DFT results

formula & space group & system & functional & remark & result \\
\hline
monoclinic Ga₃Al₃As₂Sb₄ & Pm, monoclinic & neutral Ga_Sb (site 3 of 4), 24 atoms/cell & HLE16 & - & computed energy gap between occupied and unoccupied states 0.000 eV \\
tetragonal Ge₃Si₅ & P-4m2, tetragonal & neutral Va_Si (next to 4 Si), 32 atoms/cell & HSE06 & - & computed energy gap between occupied and unoccupied states 0.000 eV \\
orthorhombic In₂Ga₂PSb₃ & Amm2, orthorhombic & - & HSE06 & - & computed energy gap between occupied and unoccupied states 0.032 eV \\
rhombohedral In₂CrAlO₆ & R3, rhombohedral & F_O (site 2 of 2), 16.7% F substitution & HISS & - & computed energy gap between occupied and unoccupied states 2.434 eV; total spin moment per cell 4 Bohr magnetons; highest spin magnetic moment among all atomic sites 3.313 Bohr magnetons \\
Al4CO4 & Cmc21 & Pt substituting for Al (site 1 of 3), 1 in 24 & M06-SX & - & computed energy gap between occupied and unoccupied states 1.962 eV; total spin moment per cell 1 Bohr magnetons; highest spin magnetic moment among all atomic sites 0.405 Bohr magnetons \\
orthorhombic Mg₂WO₅ & Cmcm, orthorhombic & F_O (3-fold site), on 1 of 30 sublattice sites & DD-r2SCANH & - & computed energy gap between occupied and unoccupied states 2.656 eV; total spin moment per cell 1 Bohr magnetons; highest spin magnetic moment among all atomic sites 0.462 Bohr magnetons \\
Li2HgBr4 & P-42m & neutral Br vacancy, 28-atom cell & HSE06 & - & computed energy gap between occupied and unoccupied states 1.006 eV; total spin moment per cell 1 Bohr magnetons; highest spin magnetic moment among all atomic sites 0.343 Bohr magnetons \\
β-MoSi₂ & - & Ir_Mo, on 1 of 9 sublattice sites & MS-PBEl & - & computed energy gap between occupied and unoccupied states 0.000 eV \\
beta-BiNbO₄ & - & Ru_Nb (site 1 of 2), on 1 of 4 sublattice sites & GGA-PBEsol & - & computed energy gap between occupied and unoccupied states 0.254 eV \\
orthorhombic Ta₃N₅ & - & Re_Ta (site 2 of 2), on 1 of 18 sublattice sites & HSE06 & - & computed energy gap between occupied and unoccupied states 1.098 eV; total spin moment per cell 2 Bohr magnetons; highest spin magnetic moment among all atomic sites 0.972 Bohr magnetons \\
Ge3Si & Pm & C substituting for Ge (site 3 of 12), 1 in 24 & HSE06 & - & computed energy gap between occupied and unoccupied states 0.184 eV \\
orthorhombic Ag₂SnTe₃ & Fdd2, orthorhombic & Pb_Ag (site 1 of 3), on 1 of 8 sublattice sites & GGA-PBEsol & - & computed energy gap between occupied and unoccupied states 0.000 eV \\
monoclinic Si₂CN₄ & Pc, monoclinic & Fe_Si, on 1 of 8 sublattice sites & TASK & - & computed energy gap between occupied and unoccupied states 0.062 eV \\
rhombohedral Mn₂Cr₃GaS₈ & R-3m, rhombohedral & Fe_Mn, on 1 of 4 sublattice sites & GGA-PBEsol & doubtful: the moment doesn't fit the electron count, so bands are partly filled on this k-mesh & computed energy gap between occupied and unoccupied states 0.000 eV \\
trigonal Mo₃SnS₅Se₃ & P3m1, trigonal & neutral Se_Mo (next to 6 S), 36 atoms/cell & r2SCAN+rVV10 & - & computed energy gap between occupied and unoccupied states 0.000 eV \\
monoclinic Ge₂Sb₄STe₇ & Cm, monoclinic & neutral Va_Te (site 4 of 7), 42 atoms/cell & MS-PBEl & - & computed energy gap between occupied and unoccupied states 0.000 eV \\